1. amorphous Ga-Zn-O with Ga:Zn = 2:1, O atom (bonded to 2 Ga and 1 Zn at 1.80 to 1.99 Å), defect-free quenched configuration #6: HSE06 on r2SCAN geometries (remark: such values missed their lab check; a learned potential made the glass) ¹⁷O C_Q 4.77 MHz
2. Ir(111) slab, initially bare, with O surface coverage of 5.2 atoms per square nanometre, reaction H2O(g) → O(surface) + H2(g), surface area of 0.76 nm² per cell: rev-vdW-DF2//r2SCAN+rVV10 (remark: r2SCAN+rVV10 missed its lab check) average reaction energy from zero to this coverage 0.61 eV